delafossite AgAlO2 in #166, point defect Pt_{Ag}, 1 in 7 by DFT-PBEsol -> energy of substitution 0.8 eV